Compound, Case, Functional, Remark, QCC C_Q for In-115 [MHz], Asymmetry parameter η of the electric field gradient tensor
"InGaZnO₄ (amorphous, quench rate = 3 K/ps)", "In atom (bonded to 5 O and 1 H; to 6 O without the defect; 2.19 Å from the defect) at an O vacancy holding one H (charge +1; as H on metal; the missing O was bonded to 3 In; nearest metals In at 2.1 Å, In at 2.1 Å, In at 2.2 Å, Zn at 2.9 Å and Ga at 3.4 Å)", r2SCAN, "such values missed their lab check, which had only other elements; a learned potential made the glass", -206, 0.35